Simulation summary

HfSiO4 (hafnium silicate) (I4_1/amd, tetragonal), ruthenium interstitial, under the most favourable growth conditions for the dopant, Δμ_Ru = 0 eV relative to the elemental phase by r2SCAN with HSE06 band edges (remark: a lower state may be missing; the defect may not keep this charge in a larger cell; an unsure finite-size correction; not checked against measurements) => formation energy in the +6 charge state with the Fermi level at the valence band maximum -2.60 eV, formation energy in the +5 charge state with the Fermi level at the valence band maximum -3.45 eV
cubic SrTiO3 (Pm-3m), Co on Ti's site, with the pure elements as reservoirs by HSE (remark: a hybrid suits this metal reservoir poorly; not checked against measurements) => formation energy in the -1 charge state with the Fermi level at the valence band maximum 8.48 eV, formation energy in the -2 charge state with the Fermi level at the valence band maximum 10.09 eV
diamond (carbon), argon interstitial, under the most favourable growth conditions for the dopant, Δμ_Ar = 0 eV relative to the elemental phase by r2SCAN with HSE06 band edges (remark: a lower state may be missing; an unsure finite-size correction; not checked against measurements) => formation energy in the +2 charge state with the Fermi level at the valence band maximum 25.33 eV
α-GeTe (R3m), Sn on Ge's site, in the growth that favours it most, with chemical potentials relative to the elements of -0.55 eV for Sn and 0 eV for Ge by r2SCAN+rVV10 with HSE06 band edges (remark: the defect may not keep this charge in a larger cell; not checked against measurements) => formation energy in the -1 charge state with the Fermi level at the valence band maximum 1.24 eV, formation energy in the -2 charge state with the Fermi level at the valence band maximum 2.18 eV